Simulation summary

Si(100) (2×1) dimer surface, one NH2 and one H per dimer, NH2 on the same-side atom of successive dimers, reaction N-H* + SiMe3(NMe2) → N-SiMe3* + HNMe2 (first ligand exchange), A = 1.18 nm² per surface cell by rev-vdW-DF2//r2SCAN+rVV10 (remark: not checked against measurements) -> binding energy before reaction (negative if bound) -0.49 eV, reaction energy from separated reactants to separated products -0.31 eV, reaction energy to the adsorbed product state, referenced to the separated reactants, before desorption -0.70 eV, desorption energy E_des (gaseous product) 0.39 eV
SiO2(101) surface (α-cristobalite) bearing 4.9 OH/nm² as single silanols, reaction O-SiMe3* + BCl3 → O-BCl2* + SiMe3Cl (inhibitor's displacement; following O-H* + SiMe3(NMe2) → O-SiMe3* + HNMe2; the grafted Si is bonded to one O of the surface), A = 1.63 nm² per surface cell by r2SCAN+rVV10 (remark: not checked against measurements) -> binding energy before reaction (negative if bound) -0.66 eV, reaction energy from separated reactants to separated products -0.32 eV, reaction energy to the adsorbed product state, referenced to the separated reactants, before desorption -0.87 eV, desorption energy E_des (gaseous product) 0.54 eV